Computed values

Formula  Symmetry  System  Theory  E$_{vac}$ − E$_{CBM}$ [eV]
CuCdAlS$_3$  Cm, no. 8  (010) surface, 3.8 Å film  HISS  3.10
AlBN$_2$  P-4m2, no. 115  (100) surface, 12.6 Å film  r2SCAN  2.94
Sc$_2$Te$_3$  P2$_1$/m, no. 11  (010) surface, 4.1 Å film  MS1  4.16
cubic cesium cerium iodide Cs2CeI6 (111) surface  Fm-3m, no. 225  20.3 Å film  PBEsol  4.93